Calculated properties

Task: estimate the DD-PBE0 on HSE06 geometries result for an oxygen divacancy in hafnium dioxide (HfO₂) in No. 29 (charge state -1, total spin 1/2, O sites with CN = 4 (avg. O–Hf 2.18 Å) and CN = 4 (avg. 2.18 Å), point group ≈ C1) (remark: this charge is never the stable one; the electron may be partly the host's own).
Answer: total hafnium spin population 0.72 electrons and total oxygen spin population 0.28 electrons